Calculated properties

tetragonal Gd$_2$GeMoO$_8$ (space group I-4, No. 82) by r2SCAN => first-neighbor distance r(Ge–O) 1.78 Å, first-neighbor distance r(Mo–O) 1.78 Å, first-neighbor distance r(Gd–O) 2.37 Å
triclinic C$_5$H$_{10}$N$_3$O$_4$P (space group P-1, No. 2) by r²SCAN+rVV10 => number of electrons in occupied 2p states per O atom 5.0, DOS-weighted average of E − E$_{VBM}$ over occupied O 2p states -3.40 eV, number of electrons in occupied 2p states per N atom 3.8, DOS-weighted average of E − E$_{VBM}$ over occupied N 2p states -5.01 eV
tetragonal Mg$_3$In$_{13}$ (space group P4/mmm, No. 123) by r2SCAN => V/N 25 A^3/atom
tetragonal thallium gallium selenide (space group I4/mcm, No. 140) by r²SCAN+rVV10 => number of electrons in occupied 4p states per Se atom 4.5, DOS-weighted average of E − E$_{VBM}$ over occupied Se 4p states -2.42 eV
hexagonal AgGa$_3$Al (space group P6$_3$mc, No. 186) by r2SCAN => density of states at the Fermi energy 0.32 per eV per atom
KGaP4O12 (space group C2/m) by r2SCAN => effective mass of holes at 8° to the c-axis 4.9 m_0, valence-band hole effective mass at an angle of 8° to the reciprocal axis a* 18 m_0, hole mass along the b-axis 32 m_0
monoclinic C$_{10}$H$_{20}$N$_2$O$_6$ (space group P2$_1$/c, No. 14) by r²SCAN+rVV10 => hole mass along the b-axis 48 m_0
hexagonal Sr$_3$PtGa$_3$Ge$_2$ (space group P-62m, No. 189) by r2SCAN => V$_{zz}$(Sr) 2.35 ×10²¹ V/m², electric field gradient asymmetry η at the strontium nucleus 0.83, modulus of the strontium nuclear quadrupole coupling e²Qq/h 17.3 MHz, highest pure quadrupole resonance frequency of strontium 2.72 MHz, V$_{zz}$(Ga) -6.10 ×10²¹ V/m², electric field gradient asymmetry η at the gallium nucleus 0.35
monoclinic BiCrSe$_3$ (space group P2$_1$/m, No. 11) by r²SCAN+rVV10 => shear modulus 18.6 GPa, Young's modulus 47.6 GPa, Poisson's ratio σ 0.28, mass density 6.61 g/cc, bulk modulus of elasticity 32.2 GPa, universal elastic anisotropy index 2.2
orthorhombic GdFeON (space group Pca2$_1$, No. 29) by r2SCAN => modulus of the nitrogen nuclear quadrupole coupling e²Qq/h 0.460 MHz, highest pure quadrupole resonance frequency of nitrogen 0.403 MHz
monoclinic Li$_2$P$_3$ (space group C2/m, No. 12) by r²SCAN shifted to the HSE06 gap => static refractive index n(0) 2.86, high-frequency dielectric constant ε$_∞$ 8.17, refractive index at a wavelength of 589 nm 3.24, birefringence Δn at long wavelengths 0.333, Δn(589 nm) 0.516, photon energy hν at the 1 per micron onset of direct absorption 1.60 eV
tetragonal Li$_2$LaTbO$_2$Se$_2$ (space group P4mm, No. 99) by r2SCAN => energy spacing of the two uppermost valence bands 0.00 eV